First-principles data

NbRuCu (1 1 0) surface [I4mm, no. 107], 4.6 Å thick film
functional: DFT (PBEsol)
workfunction: 4.73 eV

MgSc2Ge2 (1 0 0) surface [P4/mbm, no. 127], 13.9 Å thick film
functional: DFT (r2SCAN)
workfunction: 3.29 eV

Sc2IrO6 (0 0 1) surface [P42/mnm, no. 136], 18.7 Å thick film
functional: hybrid DFT (HSE06)
workfunction: 3.95 eV

NbMoRuC (11-20) surface [P-6m2, no. 187], 4.5 Å thick film
functional: hybrid DFT (HSE06)
workfunction: 3.84 eV

SrCu3Si2 [P63/mmc], (10-10) surface, 10.4 Å film
functional: vdW-DF-cx
workfunction: 3.69 eV

NbAu4Ag [P4/mmm], (110) surface, 4.1 Å film
functional: hybrid DFT (HSE06)
remark: doubtful
workfunction: 4.60 eV

Au6Ag2Zn3 (0 0 1) surface [C2/m, no. 12], 10.3 Å thick film
functional: DFT (PBEsol)
remark: doubtful: this method may have relaxed the cell to another structure than the given one
workfunction: 4.80 eV

WCr (0 0 1) surface [Imma, no. 74], 8.5 Å thick film
functional: r2SCAN+rVV10
workfunction: 4.95 eV